{"formula": "aluminium tantalate", "sg": "C2/m", "xc": "r²SCAN+rVV10", "lowest zone-centre optical mode frequency [cm⁻¹]": 97, "highest optical phonon frequency for q → 0 including the nonanalytic term [cm⁻¹]": 1060}